Within HSE06, X1-lanthanum monosilicate is found to have a calculated energy band gap of 6.23 eV. As measured, it has an optical gap of 4.94 eV (undoped, indirect-allowed Tauc plot, diffuse reflectance). Within HSE06, TlLaO2 [R-3m] is found to have a calculated energy band gap of 2.84 eV. Cd4Ta3SbO14 [R-3m] was studied in HSE06, where its calculated energy band gap equals 3.62 eV. Y6ZrTe7 [R-3] was studied in HSE06, where its calculated energy band gap equals 0.00 eV. lanthanum oxytelluride (La2O2Te) [I4/mmm] was studied in HSE06, where its calculated energy band gap equals 2.78 eV. Within r2SCANh, Sc2Te3 [R-3m] is found to have a calculated energy band gap of 1.33 eV. Ba4Sr3O2(O2)5 [C2/m] was studied in HSE06, where its calculated energy band gap equals 3.42 eV. Within r2SCAN+U, Y18MnMo5O36 [P-3] is found to have a calculated energy band gap of 1.32 eV.